Simulation summary

* ScSbTe in I4/mmm, substitutional selenium on the tellurium site (Se_{Te}), 1 of 10 replaced: GGA-PBEsol substitutional energy -0.38 eV
* NaSeAsS in Cc, substitutional rubidium on the sodium site (Rb_{Na}), 1 of 8 replaced: GGA-PBEsol substitutional energy 0.28 eV